DFT results

Crystal & Space group & Theory & Enthalpy of formation [eV per atom] \\
\hline
monoclinic ordered CuI₀.₅Cl₁.₅ & Pm & r2SCAN+rVV10 & -0.62 \\
orthorhombic Rh₃Y₄Ge & Pmm2 & r²SCAN & -0.86 \\
tetragonal BaGdCuO₅B & P4bm & r2SCAN+U & -2.80 \\
monoclinic OsRb₂CsCl₈ & P2/m & r2SCAN+rVV10 & -1.46 \\